Within r²SCAN, static, by perturbation theory, KPbBP2O8 (space group Cc) is found to have a maximum static nonlinear optical coefficient d over all directions for parallel polarisations of 2.132 pm/V and a d_powder(ω = 0) of 1.23 pm/V.
KSrBAs2O8 (space group Cc, monoclinic) was studied in r²SCAN, static, by perturbation theory, where its maximum static nonlinear optical coefficient d over all directions for parallel polarisations equals 1.633 pm/V and its d_powder(ω = 0) equals 1.03 pm/V.